Simulation summary

Cu$_2$Ag$_2$SO (space group Cmm2) by PBE+U (remark: doubtful: the cell and its end members may not have kept one structure) → energy of mixing from Ag4SO and Cu4SO in the P-43m structure -11.06 meV/atom
Cu$_3$AgSO (space group R3m) by hybrid DFT (HSE06) (remark: doubtful: it includes the strain energy of another functional's geometry) → energy of mixing from Ag4SO and Cu4SO in the P-43m structure -2.588 meV/atom